DFT results

1. CNNb2(110) slab in Cmc2_1, orthorhombic, d_slab = 4.1 Å: DFT-LDA electron work function 3.25 eV
2. S2SnZn in P6_3mc, hexagonal, two-dimensional crystal, 2-layer stack: MS0 (remark: doubtful) electron work function 3.29 eV
3. IrMo3Pt2(100) slab in P2/m, monoclinic, d_slab = 9.7 Å: r2SCAN meta-GGA electron work function 5.08 eV
4. Ca4NSn2, (001) slab, around 7 Å in thickness, indices relative to the ordered structure's axes, outermost Ca exchanged for Mg: r2SCAN meta-GGA electron work function 4.02 eV
5. AlRu4Ta2Ti(11-20) slab in R-3m, rhombohedral, d_slab = 10.9 Å: r2SCAN meta-GGA electron work function 4.67 eV
6. Cr5V3(110) slab in P4/mmm, tetragonal, d_slab = 10.1 Å: r2SCAN meta-GGA electron work function 4.83 eV
7. Pb5S6Sn(010) slab in C2/m, monoclinic, d_slab = 18.7 Å: DFT (PBEsol) electron work function 3.99 eV
8. PtSeTe in P-3m1, trigonal, two-dimensional crystal, 3-layer stack: DFT-LDA electron work function 5.31 eV
9. Ge2NbSc2Ta(001) slab in P-4m2, tetragonal, d_slab = 22.1 Å: r2SCAN+SOC electron work function 2.58 eV
10. CuFeSb(11-20) slab in R3m, rhombohedral, d_slab = 8.1 Å: HSE06 hybrid DFT electron work function 4.49 eV
11. Ca2Mg3La in P4/mmm, (101) surface, 11.1 Å film: DFT (PBEsol) electron work function 3.06 eV
12. Ru6Sc5Zr(001) slab in Immm, orthorhombic, d_slab = 13.5 Å: HISS electron work function 4.06 eV